Simulation summary

compound  space group  system  method  quadrupole coupling eQVzz/h of ⁶⁹Ga [MHz]  net spin on the atom (in its Voronoi cell) [electrons]
hexagonal GaN  -  iron-silicon pair (Fe_{Ga}–Si_{Ga}), charge +1, spin 5/2, about C1 symmetry, nucleus: Ga with 4 N at 1.94 to 1.96 Å, 3.19 Å from the atom with the most spin  PBEsol on HSE06 geometries  5.04  0.014
β-Ga2O3  C2/m  substitutional carbon impurity at the oxygen site, charge -1, spin 1/2, on the O site with 3 Ga at a mean 1.87 Å, about Cs symmetry, nucleus: Ga with 1 C at 1.90 Å and 5 O at 1.97 to 2.24 Å, 1.9 Å from the atom with the most spin  DD-PBE0 on HSE06 geometries  -62.8  0.006